Calculated properties

The etch step (*Ge)(*GeH)GeCl2 + HCl(g) → (*Ge)GeCl3 + *GeH2 (HCl breaking the Ge-Ge chain bond; once the site has reacted with 1 HCl) on Ge(110) surface with each topmost Ge atom bonded to one H atom (1.36 nm² cell) was studied in r2SCAN+rVV10 (remark: this method missed its lab check on barriers; a higher saddle may lie on the way; other bonds change too; the saddle covers only a later part of the step; the saddle covers only part of the step), where its E_a (reverse) equals 1.17 eV.